Computed values

an O vacancy with 2 of its neighboring O swapped for 2 N, near the a-Al2O3/a-InGaZnO4 interface (0.7 Å into the amorphous InGaZnO4 from interface 2) was studied in TASK (remark: one site in one model; the defect moves or rebonds away from this site; includes a wider rearrangement of the stack; an unsure charge correction; the same calculation in HSE06 missed its lab check), where its Et − Ev (+4/+1), a-InGaZnO4 equals 1.13 eV and its Et − Ev (+4/0), a-InGaZnO4 equals 1.18 eV. Within HSE06 hybrid DFT, interstitial O near the interface of amorphous SiO2 on amorphous InGaZnO4 (0.4 Å into the amorphous InGaZnO4 from interface 2, bonded to 1 O + 1 Si at charge +1, bonded to 1 Si + 1 Zn at charge -2) (remark: one site in one model; a metastable level; the glass itself may hold the carrier; the defect moves or rebonds away from this site; this method missed its lab check) is found to have an Et − Ev (0/-1), a-InGaZnO4 of 2.09 eV, an EC − Et (0/-1, a-InGaZnO4) of 0.53 eV, an Et − Ev (0/-1), a-SiO2 of 3.25 eV and an EC − Et (0/-1, a-SiO2) of 4.22 eV. Within HSE06 hybrid DFT, near-interfacial V_O in an amorphous HfO2/InGaZnO4 bilayer, both layers amorphous (4.1 Å into the amorphous InGaZnO4 from interface 2, at a site bonded to 1 Ga + 3 In) (remark: one site in one model; one charge is only metastable; the glass itself may hold the carrier; the defect moves or rebonds away from this site; a nearby site is lower; a lower state of another sort isn't counted; a lower structure may be missing; this method missed its lab check) is found to have an Et − Ev (+2/+1), a-InGaZnO4 of 3.45 eV, an EC − Et (+2/+1, a-InGaZnO4) of -0.82 eV, an Et − Ev (+2/+1), a-HfO2 of 2.90 eV, an EC − Et (+2/+1, a-HfO2) of 2.65 eV, an Et − Ev (+2/0), a-InGaZnO4 of 2.99 eV and an EC − Et (+2/0, a-InGaZnO4) of -0.36 eV.